First-principles data

Formula; Symmetry; Case; Functional; Remark; Result
monoclinic HfO2; -; pair made of a substitutional Nb impurity at the Hf site and a substitutional C impurity at the O site, charge-state-specific ground-state geometry; HSE06; not checked against measurements; "relaxation volume for q = -1, EF at the VBM 1.8 Å^3; ΔV_rel (q = -1, EF = EC) 1.8 Å^3; gradient of formation energy against tensile biaxial strain, (001) plane, charge -1, p-type limit (EF at VBM) -30 meV/%; slope of defect formation energy vs. tensile strain, uniaxial stress along [100], charge -1, Fermi level at the valence band edge -43 meV/%"
diamond cubic Si; -; pair made of Zn at a substitutional site and Te at a substitutional site, charge-state-specific ground-state geometry; r2SCAN; -; "relaxation volume for q = +1, EF at the VBM 14.5 Å^3; ΔV_rel (q = +1, EF = EC) 11.7 Å^3; minimum dE_f/dε over defect orientations for biaxial tensile strain in the (001) plane, q = +1, EF at the VBM -140 meV/%; max. slope of formation energy vs. (001) biaxial tensile strain across orientational variants of the defect, q = +1, EF = VBM -97 meV/%; lowest slope of formation energy vs. tensile strain among defect orientations, uniaxial stress along [110], charge +1, Fermi level at the valence band maximum -86 meV/%; maximum strain derivative of the defect formation energy over orientations, uniaxial tension along [110], charge state +1, Fermi level at the VBM -24 meV/%"
BN; F-43m; Si on B's site next to a vacancy of B, in its lowest form at each charge; HSE06; not checked against measurements; "relaxation volume for q = -1, EF at the VBM 8.1 Å^3; ΔV_rel (q = -1, EF = EC) 7.6 Å^3; minimum dE_f/dε over defect orientations for biaxial tensile strain in the (001) plane, q = -1, EF at the VBM -343 meV/%; max. slope of formation energy vs. (001) biaxial tensile strain across orientational variants of the defect, q = -1, EF = VBM -271 meV/%; lowest slope of formation energy vs. tensile strain among defect orientations, uniaxial stress along [110], charge -1, Fermi level at the valence band maximum -197 meV/%; maximum strain derivative of the defect formation energy over orientations, uniaxial tension along [110], charge state -1, Fermi level at the VBM -77 meV/%"
4H-SiC; P63mc, no. 186; pair made of an O interstitial and a substitutional Ga impurity at the Si site, charge-state-specific ground-state geometry; DD-r²SCAN; not checked against measurements; "relaxation volume in charge state 0 14.4 Å^3; biaxial strain coefficient of the formation energy, (001) plane, tensile strain positive, charge state q = 0 -320 meV/%; dE_f/dε for uniaxial stress ∥ [100] (ε > 0 in tension, q = 0, min. over orientations) -154 meV/%; highest slope of formation energy vs. tensile strain among defect orientations, uniaxial stress along [100], charge 0 -75 meV/%"